α-gallium nitride, substitutional copper on the gallium site, charge -1, spin 1/2, about Cs symmetry, nucleus: Ga with 4 N at 1.92 to 1.97 Å, 3.14 Å from the atom with the most spin by r²SCAN on HSE06 geometries (remark: the isotropic part lacks core polarization; in a test radical the isotropic part was over 25% off the all-electron value) → isotropic ⁶⁹Ga hyperfine coupling a -30.6 MHz, axial ⁶⁹Ga hyperfine coupling b (A∥ = a + 2b) 0.86 MHz
gaseous TiOCl, name: chlorooxotitanium by ωB97M-V//ωB97X-D3(BJ) → Ti 3d share of the orbital emptied by vertical ionization 88 %, Cl 3p share of the orbital emptied by vertical ionization 4 %, share of the orbital emptied by vertical ionization that lies outside the free atoms' occupied shells 6 %, root-mean-square radius of the orbital emptied by vertical ionization 1.1 Å
CH3C(CH2)CH2(ads) on Si-terminated WSi2(112), tetragonal phase by RPBE//rev-vdW-DF2 (remark: the same calculation in rev-vdW-DF2 missed its lab check) → formation energy (against CH4(g) and H2(g)) 3.58 eV
dissociation of [Cr(NH3)2(H2O)4]³⁺ into [Cr(NH3)2(OH)(H2O)3]²⁺ and H⁺ in water by ωB97M-V/SMD//B3LYP-D4 with 12 explicit outer waters (remark: this method missed its lab check; the method's mean absolute error on like measurements is 1.6 log units) → pKa at 25 °C 3.9, standard Gibbs energy of reaction at 25 °C 22.1 kJ/mol